First-principles data

crystal; space group; case; method; ionization energy [eV]; measured
hexagonal potassium antimonide(0001) surface; -; 10.7 Å thick layer; HSE06@PBE; 2.7; K3Sb (phase not stated): ionisation energy = 2.6 eV (film, photoelectric threshold energy, photoemission threshold)
anhydrite (calcium sulfate); Cmcm, No. 63; (100) face, 3.5 Å thick layer; LAK; 7.5; -
ordered Ge0.8Si0.2(100) surface; C2/m, No. 12; d_slab = 17.2 Å, hydrogen termination; vdW-DF; 4.6; -
BiSbSe2Te; -; sheet; optB86b-vdW; 5.8; -
stishovite (silica); -; (100) face, 4.2 Å thick layer; GGA-PBEsol; 8.9; SiO2 (amorphous): ionisation energy = 9.4 eV
GaAlO3 (gallium aluminum oxide); R-3, No. 148; (0001) face, 8.8 Å thick layer; HSE06@PBE; 8.0; -
WMoTe2S2; -; ultrathin sheet; LDA; 5.2; -
rutile magnesium fluoride(100) surface; -; 7.0 Å thick layer; HSE06@PBE; 11.3; -
t-hafnium oxide(100) surface; -; 8.9 Å thick layer; vdW-DF-cx; 5.1; -
zinc blende Si0.5Ge0.5(110) surface; F-43m, No. 216; d_slab = 7.9 Å, hydrogen termination; PW91; 4.6; -
cubic diamond (carbon); -; (111) face, d_slab = 12.3 Å, hydrogen termination; HSE06@PBE; 4.1; -
TiMoN2O2(001) surface; C2/m, No. 12; 18.9 Å thick layer; r²SCAN; 6.6; -
Bi2S3 (bismuth sulfide); R-3m, No. 166; ultrathin sheet, N = 3 layers; r²SCAN+D3(BJ); 6.3; -
ordered Ga0.5Al0.5N(100) surface; Pmn21, No. 31; 6.3 Å thick layer; LDA; 6.1; -
ordered Sn0.5Ge0.5(010) surface; P21/m, No. 11; d_slab = 8.8 Å, hydrogen termination; GGA-PBE; 4.5; -
BaSeS3; P21/m; (001) surface, 13.6 Å film; PBE0@PBE; 5.9; -